formula	symmetry	system	measured	theory	result
LaAu3Zn5	P63/m	-	-	DFT (r2SCAN)	calculated density 10.68 g/cm3; decomposition energy (negative if stable) 7 meV per atom; cohesion energy 2.85 eV/atom; Fermi-level density of states 0.41 per eV per atom
MoIrO₆	P2₁/c	-	-	DFT (r2SCAN)	calculated density 6.27 g/cm3; decomposition energy (negative if stable) 123 meV per atom; cohesion energy 5.00 eV/atom; Fermi-level density of states 0.15 per eV per atom
Ba₅CAs₂	I4̄2d	-	-	DFT (r2SCAN)	calculated density 4.45 g/cm3; decomposition energy (negative if stable) 42 meV per atom; cohesion energy 3.77 eV/atom
Sn₃Se₅	P2₁/m	-	-	r2SCAN+rVV10	calculated density 5.82 g/cm3; Fermi-level density of states 0.24 per eV per atom
Au2ScRuO6	P2/m	-	-	DFT (r2SCAN)	calculated density 8.48 g/cm3; decomposition energy (negative if stable) 72 meV per atom; cohesion energy 4.74 eV/atom; Fermi-level density of states 0.21 per eV per atom
Fe₂Lu₃Si₂As	Cmcm	-	-	DFT (r2SCAN)	calculated density 8.98 g/cm3; decomposition energy (negative if stable) 83 meV per atom; cohesion energy 5.09 eV/atom; Fermi-level density of states 0.31 per eV per atom
Mn2VTe5	Pbca	-	-	r2SCAN+rVV10	calculated density 6.08 g/cm3; decomposition energy (negative if stable) 39 meV per atom; cohesion energy 3.51 eV/atom
Cr₈ZnCd₃S₁₆	P6₃mc	-	-	DFT (r2SCAN)	calculated density 4.16 g/cm3; decomposition energy (negative if stable) 27 meV per atom; cohesion energy 3.85 eV/atom
HfInAg₃O₅	P2/c	-	-	DFT (r2SCAN)	calculated density 7.76 g/cm3; cohesion energy 4.80 eV/atom
Mg4In2O6(O2)	P-1	-	-	DFT (r2SCAN)	calculated density 4.98 g/cm3; decomposition energy (negative if stable) 104 meV per atom; cohesion energy 4.71 eV/atom
Zr₉C	R3m	-	-	DFT (r2SCAN)	calculated density 6.35 g/cm3; decomposition energy (negative if stable) 23 meV per atom; cohesion energy 6.08 eV/atom; Fermi-level density of states 0.63 per eV per atom
MnLiN	Pmn2₁	-	-	DFT (LDA)	calculated density 4.64 g/cm3; decomposition energy (negative if stable) 15 meV per atom; Fermi-level density of states 0.30 per eV per atom
cubic zirconium nitride	-	-	density = 7.32 g/cm³ (fcc), cohesive energy = 7.51 eV per atom (cubic, atomization energy from thermochemical data at 298 K)	DFT (r2SCAN)	calculated density 7.25 g/cm3; cohesion energy 7.17 eV/atom; Fermi-level density of states 0.33 per eV per atom
Zr₃Si	P4₂/n	without spin polarization	-	DFT (r2SCAN)	calculated density 6.06 g/cm3; cohesion energy 6.03 eV/atom; Fermi-level density of states 1.02 per eV per atom
Mo₃C₂	P3̄m1	-	-	DFT (r2SCAN)	calculated density 8.94 g/cm3; cohesion energy 6.42 eV/atom; Fermi-level density of states 0.488 per eV per atom
Ru₂Ti₂Si	P3̄m1	-	-	DFT (r2SCAN)	calculated density 7.80 g/cm3; decomposition energy (negative if stable) 46 meV per atom; cohesion energy 6.18 eV/atom; Fermi-level density of states 0.13 per eV per atom